Simulation summary

BiGeTe3 (Cmc21), temperature: 900, bands: hse06, doping: 20 by Boltzmann transport at a constant relaxation time (r2SCAN's bands fitted to HSE06's, with spin-orbit coupling) -> Seebeck coefficient with 10²⁰ holes per cm³ at 900 K from the bands alone 187 μV/K, conductivity mass with 10²⁰ holes per cm³ at 900 K 0.70 mₑ, complexity factor with 10²⁰ holes per cm³ at 900 K 0.9, peak power factor with holes at 900 K for 10 fs 15.8 μW/(cm K²), peak power factor with holes at 900 K for 10 fs along the best axis 20.2 μW/(cm K²), ratio of the best axis's peak power factor with holes at 900 K to the worst axis's at that doping 2.5